Mg3Se2S [Immm, No. 71]
functional: r²SCAN+rVV10
calculated band gap: 2.6 eV

Li7Hf14N18 [P-31m, No. 162]
functional: r²SCAN
calculated band gap: 0.0 eV